CsNa2P in Pmmn, orthorhombic | r2SCAN+rVV10 | mass density 2.80 g/cm^3 | energy above the convex hull of competing phases 4 meV atom⁻¹ | energy of cohesion 2.08 eV/atom
SrGa2As2O7 in R32, rhombohedral | r2SCAN meta-GGA | B0 68 GPa
shandite-type Ni3Sn2S2 in R-3m | r2SCAN+rVV10 | modulus of elasticity in shear 44 GPa | E-modulus 113 GPa
Th2Zn17-type Y2Fe17, (01-12) facet | r2SCAN meta-GGA | surface energy per unit area 2.12 J/m²
SrPtGe in Pnma, orthorhombic | r2SCAN meta-GGA | increase in Raman shift of the highest-energy Raman-allowed mode under a linear compression of 1% 10.6 1/cm
ordered MgSe0.2S0.8 in I4/mmm, tetragonal | r2SCAN meta-GGA | high-frequency dielectric constant ε∞ (r2SCAN) 5.06
ScNiP in Pnma, orthorhombic | r2SCAN meta-GGA | modulus of elasticity in shear 97 GPa | E-modulus 242 GPa
NiTeO4 in P2/c, monoclinic, temperature: 300 | Boltzmann equation in r2SCAN (remark: without scattering by spins) | Tr(κL)/3 at room temperature from DFT (r2SCAN) and the Boltzmann transport equation 14.26 W/(m K) | minimum principal component of κph(300 K) from the BTE at the r²SCAN level 12.07 W/(m K) | ratio of largest to smallest principal lattice thermal conductivity at room temperature from the phonon Boltzmann equation at the r²SCAN level 1.49
ordered BeGeAs0.5P1.5 in C2, monoclinic | r2SCANh | ΔHf -0.32 eV/atom
Al2Te2Se in Cc | HSE06 hybrid DFT | calculated minimum direct band gap 2.92 eV
Y4ScMg3 in P4/mmm, tetragonal | r2SCAN meta-GGA | ΔHf -0.05 eV/atom
RbCd4P3 in R-3m, rhombohedral | r2SCAN+rVV10 | modulus of elasticity in shear 26 GPa | E-modulus 65 GPa
tetragonal BiOI in P4/nmm | G0W0 with spin-orbit coupling | calculated band gap 2.31 eV; vs expt.: band gap = 1.89 eV
SrPd4Al8 in I4/mmm, tetragonal | r2SCAN+rVV10 | net magnetization 0.00 μ_B/atom
Co7Ni6 in R-3m, rhombohedral | r2SCAN meta-GGA | average volume per atom 11.1 Å^3/atom
Cs2SnSe3 in C2/m, monoclinic, (11-1) facet | r2SCAN+rVV10 | surface energy per unit area 0.19 J/m²
KPt4Ge2 in P42/mnm, tetragonal | r2SCAN, harmonic | maximum phonon energy ħω_max (r²SCAN) 241 1/cm | r2SCAN frequency of the softest cell-doubling mode (imaginary shown as negative) 39 1/cm | r2SCAN ratio of the top to the bottom of the first phonon gap (1 if gapless) 1 | single-axis r.m.s. atomic displacement √⟨u²⟩ of Ge at T = 0 K (r2SCAN meta-GGA) 0.0395 angstrom | germanium phonon band centre ωav (r2SCAN) 173 1/cm | ⟨F⟩_Ge (r²SCAN) 139 N/m
VCoGe in Pnma, orthorhombic | r2SCAN meta-GGA | largest site-resolved magnetic moment 1.51 μ_B | saturation magnetic polarisation Js 0.00 T | abs((N_↑ − N_↓)/(N_↑ + N_↓)) at EF 0.00 % | min(E_non-FM) − EFM -36 meV per magnetic atom
Ag2InAlSe2S2 in C2, (10-1) surface | r2SCAN meta-GGA (remark: perhaps lowered by a distortion) | surface energy per unit area 0.59 J/m²
Hg2BeTe3 in Cmc21 | AMSET without the carriers' screening of phonons (r2SCAN's bands fitted to HSE06's, with spin-orbit coupling) | μe (AMSET, 600 K) 275 cm²/Vs | AMSET thermopower at n = 10¹⁹ cm⁻³ and T = 600 K -122 μV K⁻¹ | AMSET-calculated n-type mobility at 600 K along the axis with the second-highest mobility 270 cm²/Vs | 1/τ_POP (electrons, pure crystal, 600 K) 55.3 per ps | ratio of POP to total scattering rate for electrons in the pristine crystal at T = 600 K 96 % | electrical conductivity at an electron concentration of 10¹⁹ cm⁻³ and 600 K (AMSET) 272 S/cm
TiMo in Cmmm, orthorhombic | revTPSS | ΔHf -0.07 eV/atom
TlDy3Te2 in C2/m, monoclinic, temperature: 300 | r2SCAN meta-GGA (remark: without scattering by electrons; metallic, and in good metals electrons carry most of the heat; the lattice part leaves out scattering by electrons, so may be too high) | r2SCAN Boltzmann-transport lattice thermal conductivity κl along the best-conducting direction at room temperature 8.15 W/(m K) | Tr(κL)/3 of the isotopically pure material at room temperature (BTE, r2SCAN functional) 6.80 W/(m K) | κ_lat along the a axis at room temperature from the phonon Boltzmann equation in r2SCAN 7.63 W/(m K) | BTE-calculated b-direction phonon thermal conductivity κph at room temperature in r2SCAN 5.73 W/(m K) | phonon thermal conductivity along the c axis at room temperature from r2SCAN Boltzmann transport calculations 7.40 W/(m K)
Y5MgIn3 in P63/mcm, hexagonal, (10-10) facet | r2SCAN meta-GGA | WF 3.85 eV
Be2Sn2As3P in C2 | r2SCAN meta-GGA | κ_lat along the a axis at room temperature from the phonon Boltzmann equation in r2SCAN 23.48 W/(m K) | BTE-calculated b-direction phonon thermal conductivity κph at room temperature in r2SCAN 24.75 W/(m K) | phonon thermal conductivity along the c axis at room temperature from r2SCAN Boltzmann transport calculations 24.61 W/(m K) | Λ at κ_cum/κL = 0.5 (r2SCAN phonon BTE, 300 K) 358.7 nm | Tr(κL)/3 of the isotopically pure material at room temperature (BTE, r2SCAN functional) 25.82 W/(m K) | four-phonon (4ph) share of scattering among the phonons responsible for heat transport at room temperature from the Peierls–Boltzmann equation in r2SCAN 5.9 %